Computed values

Calculations on neutral Re_Mo (site 1 of 3) in trigonal Mo3ReS7Te [P3m1] (36-atom cell) with LDA yield a density of states within about 0.4 eV of the Fermi energy of 0.367 states/eV per atom.
Calculations on rhombohedral lithium aluminide (LiAl) [R-3m] (under +2% of biaxial strain in the (111) plane) with PBE yield a density of states within about 0.4 eV of the Fermi energy of 0.187 states/eV per atom.